First-principles data

r²SCAN run on amorphous indium-gallium oxide (3:1 In:Ga), O atom (bonded to 3 In; 3.92 Å from the defect) at an O vacancy with one H 3.2 Å away (charge -1; as H on metal; the missing O was bonded to 4 In; the metals nearest to the vacant site are In at 1.8 Å, In at 1.8 Å, In at 2.4 Å, In at 3.8 Å and In at 3.8 Å) (remark: not checked against measurements; a learned potential made the glass; metals trap two of the electrons, and in HSE06 such forms are almost never as stable as charge +1; without the cell's charged background, about 0.2 eV higher per unit of positive charge; with the core hole its sign may differ) finished: O 1s XPS binding energy shift (initial-state approximation) referenced to the mean of all O sites in the defect-free film = -0.68 eV, defect-induced initial-state shift in the O 1s binding energy of the same atom = -0.70 eV